First-principles data

| Crystal | Symmetry | Theory | Band gap calculated with the r2SCANh hybrid functional [eV] | ΔEg (smallest vertical gap minus band gap, r²SCANh) [eV] |
|---|---|---|---|---|
| monoclinic FeTiO3 | Cc | r²SCANh | 1.57 | 0.11 |
| trigonal LiMnAlF6 | P-31c | r²SCANh | 6.16 | 0.00 |
| monoclinic Ba2CoSi2O7 | - | r²SCANh | 4.03 | 0.00 |